DFT results

Q: What does r2SCAN meta-GGA give for a Ga atom (with a share of the trapped electrons; neighbours O at 1.91, 2.03, 2.05 and 2.19 Å; nearest metal Ga at 2.51 Å; 1.6 Å from the defect) at an O vacancy (charge 0; the missing O was bonded to 3 Ga; nearest metals Ga at 1.6 Å, Ga at 1.6 Å, Ga at 2.7 Å, Ga at 3.1 Å and Ga at 3.6 Å) in glassy Ga2O3 (remark: not checked against measurements; a learned potential made the glass; with the core hole its sign may differ)?
A: The initial-state Ga 1s binding-energy shift (relative to its element's mean in the defect-free film) is 0.02 eV and the initial-state Ga 1s binding-energy shift (relative to the same atom without the defect) is -0.13 eV.

Q: What does r2SCAN meta-GGA give for a Ga atom (bonded to 4 O; 3.79 Å from the defect) at interstitial H (charge +1; as a hydroxyl; nearest metals Zn at 2.5 Å, Ga at 2.5 Å, Ga at 2.5 Å, Ga at 2.6 Å and Zn at 2.8 Å) in amorphous gallium zinc oxide with an atomic Ga:Zn ratio of 1:1 (remark: not checked against measurements; a learned potential made the glass; includes a lasting rearrangement of the glass; without the cell's charged background, about 0.2 eV higher per unit of positive charge; with the core hole its sign may differ)?
A: The initial-state Ga 1s binding-energy shift (relative to its element's mean in the defect-free film) is 0.16 eV and the initial-state Ga 1s binding-energy shift (relative to the same atom without the defect) is -0.01 eV.

Task: estimate the r2SCAN meta-GGA result for a Ga atom (bonded to 4 O; 3.98 Å from the defect) at interstitial H (charge +1; as a hydroxyl; nearest metals Ga at 2.3 Å, Ga at 2.8 Å, Ga at 2.9 Å, Zn at 2.9 Å and Ga at 3.1 Å) in amorphous gallium zinc oxide with an atomic Ga:Zn ratio of 5:1 (remark: not checked against measurements; a learned potential made the glass; without the cell's charged background, about 0.2 eV higher per unit of positive charge; with the core hole its sign may differ).
Answer: initial-state Ga 1s binding-energy shift (relative to its element's mean in the defect-free film) 0.10 eV and initial-state Ga 1s binding-energy shift (relative to the same atom without the defect) 0.14 eV

Task: estimate the r2SCAN meta-GGA result for a Ga atom (with a share of the trapped electrons; neighbours O at 1.79, 1.99 and 2.15 Å; nearest metal In at 2.63 Å; 1.9 Å from the defect) at an O vacancy holding one H (charge -1; as H on metal; the missing O was bonded to 1 In and 2 Ga; nearest metals In at 1.7 Å, Ga at 1.9 Å, Ga at 1.9 Å, Ga at 3.2 Å and Ga at 3.6 Å) in a-In–Ga–Zn–O with cation ratio In:Ga:Zn = 1:4:1 (remark: not checked against measurements; a learned potential made the glass; metals trap two of the electrons, and in HSE06 such forms are almost never as stable as charge +1; without the cell's charged background, about 0.2 eV higher per unit of positive charge; with the core hole its sign may differ).
Answer: initial-state Ga 1s binding-energy shift (relative to its element's mean in the defect-free film) 0.07 eV and initial-state Ga 1s binding-energy shift (relative to the same atom without the defect) 0.09 eV

Task: estimate the r2SCAN meta-GGA result for a Ga atom (bonded to 5 O and 1 H; to 5 O without the defect; 1.87 Å from the defect) at interstitial H (charge -1; as H on metal; nearest metals Ga at 1.7 Å, Ga at 1.9 Å, In at 3.3 Å, Ga at 3.4 Å and Ga at 3.4 Å) in amorphous indium gallium oxide with an atomic In:Ga ratio of 1:2 (remark: not checked against measurements; a learned potential made the glass; usually not the lowest form at this charge; without the cell's charged background, about 0.2 eV higher per unit of positive charge; with the core hole its sign may differ).
Answer: initial-state Ga 1s binding-energy shift (relative to its element's mean in the defect-free film) -0.44 eV and initial-state Ga 1s binding-energy shift (relative to the same atom without the defect) -0.18 eV

Q: What does r2SCAN meta-GGA give for a Ga atom (bonded to 4 O; 3.12 Å from the defect) at an O vacancy holding one H (charge +1; as H on metal; the missing O was bonded to 2 Ga and 1 Zn; nearest metals Zn at 1.7 Å, Ga at 1.8 Å, Ga at 3.1 Å, Ga at 3.3 Å and Ga at 3.3 Å) in amorphous Ga-Zn oxide (Ga:Zn = 2:1) (remark: not checked against measurements; a learned potential made the glass; without the cell's charged background, about 0.2 eV higher per unit of positive charge; with the core hole its sign may differ)?
A: The initial-state Ga 1s binding-energy shift (relative to its element's mean in the defect-free film) is -0.44 eV and the initial-state Ga 1s binding-energy shift (relative to the same atom without the defect) is -0.15 eV.

Q: What does r2SCAN meta-GGA give for a Ga atom (bonded to 4 O; 3.64 Å from the defect) at an O vacancy (charge 0; the missing O was bonded to 1 In, 1 Ga and 1 Zn; nearest metals Ga at 1.6 Å, Zn at 1.6 Å, In at 1.9 Å, Ga at 3.5 Å and Ga at 3.6 Å) in non-crystalline InGaZnO4 formed by cooling at 3 kelvin per picosecond (remark: not checked against measurements; a learned potential made the glass; with the core hole its sign may differ)?
A: The initial-state Ga 1s binding-energy shift (relative to its element's mean in the defect-free film) is -0.12 eV and the initial-state Ga 1s binding-energy shift (relative to the same atom without the defect) is -0.02 eV.

Q: What does r2SCAN meta-GGA give for a Ga atom (bonded to 4 O; to 5 O without the defect; 2.15 Å from the defect) at an O vacancy (charge 0; the missing O was bonded to 2 In, 1 Ga and 1 Zn; nearest metals In at 1.7 Å, Zn at 1.9 Å, Ga at 2.1 Å, In at 2.7 Å and Zn at 3.7 Å) in amorphous In-Ga-Zn oxide (In:Ga:Zn = 2:1:3) (remark: not checked against measurements; a learned potential made the glass; with the core hole its sign may differ)?
A: The initial-state Ga 1s binding-energy shift (relative to its element's mean in the defect-free film) is 0.50 eV and the initial-state Ga 1s binding-energy shift (relative to the same atom without the defect) is 0.39 eV.

Q: What does r2SCAN meta-GGA give for a Ga atom (neighbours O at 1.82, 1.85 and 1.89 Å; H at 1.55 Å; nearest metal Zn at 2.97 Å; 1.55 Å from the defect) at an O vacancy holding two H (charge 0; as two H on metals; the missing O was bonded to 2 Ga and 1 Zn; nearest metals Zn at 1.7 Å, Ga at 2.3 Å, Ga at 2.3 Å, Zn at 3.4 Å and Ga at 3.4 Å) in amorphous gallium zinc oxide with an atomic Ga:Zn ratio of 1:2 (remark: not checked against measurements; a learned potential made the glass; with the core hole its sign may differ)?
A: The initial-state Ga 1s binding-energy shift (relative to its element's mean in the defect-free film) is 0.23 eV and the initial-state Ga 1s binding-energy shift (relative to the same atom without the defect) is -0.25 eV.

Task: estimate the r2SCAN meta-GGA result for a Ga atom (neighbours O at 1.87, 1.91, 1.92, 1.92 and 2.17 Å; nearest metal Ga at 2.94 Å; 3.84 Å from the defect) at interstitial H (charge +1; as a hydroxyl; nearest metals In at 2.3 Å, In at 2.6 Å, In at 2.7 Å, In at 2.7 Å and Ga at 3.0 Å) in amorphous indium gallium oxide with an atomic In:Ga ratio of 2:1 (remark: not checked against measurements; a learned potential made the glass; without the cell's charged background, about 0.2 eV higher per unit of positive charge; with the core hole its sign may differ).
Answer: initial-state Ga 1s binding-energy shift (relative to its element's mean in the defect-free film) 0.05 eV and initial-state Ga 1s binding-energy shift (relative to the same atom without the defect) 0.37 eV

Q: What does r2SCAN meta-GGA give for a Ga atom (bonded to 4 O; 3.78 Å from the defect) at interstitial H (charge -1; as H on metal; nearest metals In at 1.9 Å, In at 2.0 Å, Ga at 2.7 Å, In at 3.1 Å and Zn at 3.2 Å) in a-In–Ga–Zn–O with cation ratio In:Ga:Zn = 2:3:1 (remark: not checked against measurements; a learned potential made the glass; usually not the lowest form at this charge; includes a lasting rearrangement of the glass; without the cell's charged background, about 0.2 eV higher per unit of positive charge; with the core hole its sign may differ)?
A: The initial-state Ga 1s binding-energy shift (relative to its element's mean in the defect-free film) is -0.03 eV and the initial-state Ga 1s binding-energy shift (relative to the same atom without the defect) is -0.36 eV.

Task: estimate the r2SCAN meta-GGA result for a Ga atom (bonded to 4 O; 2.67 Å from the defect) at interstitial H (charge -1; as H on metal; nearest metals Ga at 1.6 Å, Ga at 1.7 Å, Ga at 2.7 Å, Ga at 3.1 Å and Ga at 3.1 Å) in amorphous indium gallium oxide with an atomic In:Ga ratio of 1:5 (remark: not checked against measurements; a learned potential made the glass; usually not the lowest form at this charge; without the cell's charged background, about 0.2 eV higher per unit of positive charge; with the core hole its sign may differ).
Answer: initial-state Ga 1s binding-energy shift (relative to its element's mean in the defect-free film) 0.11 eV and initial-state Ga 1s binding-energy shift (relative to the same atom without the defect) -0.04 eV